{"formula": "SiH₃Cl* → SiH₂Cl* + H* on Mo(111)", "xc": "optB88-vdW//rev-vdW-DF2", "remark": "the same calculation in rev-vdW-DF2 missed its lab check; it probably has a faster way to split", "energy barrier for the surface reaction from the adsorbed initial state [eV]": 0.02, "Ea,app (from the gas-phase reactant) [eV]": -1.83}
{"formula": "the reaction CH3CH2C(O)CHCCHC* → CH3CHC(O)CHCCHC* + H* on Ru(0001)", "xc": "rev-vdW-DF2", "remark": "this method missed its lab check", "energy barrier for the surface reaction from the adsorbed initial state [eV]": 0.37}
{"formula": "the reaction SiF2I* → SiFI* + F* on Si-terminated Mo3Si(110)", "xc": "optB88-vdW//rev-vdW-DF2", "remark": "the same calculation in rev-vdW-DF2 missed its lab check", "energy barrier for the surface reaction from the adsorbed initial state [eV]": 0.85}
{"formula": "reaction Rh(C2H4)2(acac)* → Rh(C2H4)2* + acac* on Rh(211) precovered with 11.2 B per nm²", "case": "1.78 nm² cell, acac: acetylacetonate", "xc": "RPBE//rev-vdW-DF2", "remark": "DFT didn't follow the whole path", "energy barrier for the surface reaction from the adsorbed initial state [eV]": 0.66, "Ea,app (from the gas-phase reactant) [eV]": 0.76}
{"formula": "SiH₂CH₃(ads) → CH₃(ads) + SiH₂(ads) on Si-terminated t-MoSi₂(112)", "xc": "RPBE//rev-vdW-DF2", "remark": "only an estimate, as no saddle converged", "energy barrier for the surface reaction from the adsorbed initial state [eV]": 1.15}
{"formula": "reaction cyclo[CH2CH2CH2CHCH2CH2CHCH]* → cod* + H* on Al/Ir-terminated IrAl(110)", "case": "cod: 1,5-cyclooctadiene", "xc": "rev-vdW-DF2", "remark": "this method missed its lab check; the barrier may be too low, as DFT didn't follow the whole path", "energy barrier for the surface reaction from the adsorbed initial state [eV]": 0.66}
{"formula": "MoO(HCl)(NH₂)Cl* → MoO(NH₂)Cl* + HCl* on the Mo/N-terminated β-Mo₂N(001) surface", "xc": "optB88-vdW//rev-vdW-DF2", "remark": "the same calculation in rev-vdW-DF2 missed its lab check", "energy barrier for the surface reaction from the adsorbed initial state [eV]": 0.26}
{"formula": "NH₃* → NH₂* + H* on Ir(111) precovered with 7.8 NH/nm²", "case": "1.03 nm² cell", "xc": "optB88-vdW//rev-vdW-DF2", "remark": "the same calculation in rev-vdW-DF2 missed its lab check on clean surfaces' barriers", "energy barrier for the surface reaction from the adsorbed initial state [eV]": 1.26, "reverse barrier referenced to the products adsorbed separately [eV]": 0.93, "Ea,app (from the gas-phase reactant) [eV]": 0.61, "transition-state energy relative to that on the clean surface, both referenced to the gas phase [eV]": 0.56}
{"formula": "the reaction CH3CH2C* → CH3CHC* + H* on Si-terminated C54-TiSi2(111)", "xc": "rev-vdW-DF2", "remark": "this method missed its lab check", "energy barrier for the surface reaction from the adsorbed initial state [eV]": 0.60}
{"formula": "reaction Ta(CH3O)* → Ta* + CH3O* on N-terminated ε-TaN(10-11)", "xc": "optB88-vdW//rev-vdW-DF2", "remark": "the same calculation in rev-vdW-DF2 missed its lab check", "energy barrier for the surface reaction from the adsorbed initial state [eV]": 1.20}